r²SCAN gives cobalt replacing lithium (site 1 of 3) in lithium tantalum oxide (Li<sub>7</sub>TaO<sub>6</sub>) [R3, no. 146] (1 of 14 replaced) a calculated largest gap near E<sub>F</sub> of 2.272 eV and a calculated energy of the lowest unoccupied state relative to the highest occupied state of 1.455 eV.
HISS gives the (11-20) surface of Hf3C2 [R-3m] (4.9 Å film) a calculated band gap of 0.00 eV.